Calculated properties

At the rev-vdW-DF2 level, SnSi3 (space group C2/m) shows a calculated min. direct gap of 0.340 eV.
At the PBE level, a neutral vacancy on the O sublattice (next to 1 Cd and 3 Zn) in CdZnO2 (space group R3m) (28-atom supercell, referenced to the pure elements) shows an E_form of 3.1 eV.
At the PBEsol level, tetragonal WSi2 (remark: doubtful: it includes the strain energy of another functional's geometry) shows a formation enthalpy of -0.4 eV per atom. Measurements on it find a formation enthalpy of -22.2 kcal/mol (298 K).
At the r²SCAN level, a neutral O interstitial defect in delta-Pd2Al3 (Pd-rich limit, 30-atom supercell) (remark: doubtful: it includes the strain energy of another functional's geometry) shows an E_form of -2.0 eV.
According to LDA, neutral antisite Se on the Mo sublattice in a sheet of MoSe2 (Se-rich limit, 36-atom supercell) (remark: doubtful: it includes the strain energy of another functional's geometry) has an E_form of 3.4 eV.
At the PBEsol level, Si-site In (site 2 of 4) in GeSi2C2Sn (space group P3m1) (1 out of 12) shows a unit-cell parameter a of 3.479 Å, a c-axis lattice parameter of 17.82 Å, an average distance from the dopant atom to the nearest neighboring atom of 2.185 Å and a ΔV_atom/V_atom of 1.206 %.
At the PBE+D3(BJ) level, Cl substituting for Se (site 2 of 3) in Ga4TeSe3 (space group P3m1) (1 in 12) (remark: doubtful) shows a substitutional energy of 0.5 eV.
At the PBE level, Pt-site Ga (next to 6 Cu and 6 Pt) in IrPt2Cu3 (space group P3m1) (doped with 12.5% gallium) shows a density of states N(E) averaged over approximately EF ± 0.4 eV of 0.758 states/eV per atom and a maximum spin magnetic moment on a single atom of 0.008 Bohr magnetons.